Sc2Ge2Se2S3 (P3m1) / PET-OMat-S (machine-learned potential) (remark: doubtful: it includes the strain energy of another functional's geometry) / ΔH_mix relative to Sc2Ge2Se5 (P-3m1) and Sc2Ge2S5 (P-3m1) 11.34 meV/atom
Sc2Ge2SeS4 (P3m1, No. 156) / SCAN (remark: doubtful: it includes the strain energy of another functional's geometry) / ΔH_mix relative to Sc2Ge2Se5 (P-3m1) and Sc2Ge2S5 (P-3m1) 18.21 meV/atom
Sc2Ge2Se3S2 (P-3m1, No. 164) / LDA (remark: doubtful: it includes the strain energy of another functional's geometry) / ΔH_mix relative to Sc2Ge2Se5 (P-3m1) and Sc2Ge2S5 (P-3m1) 13.80 meV/atom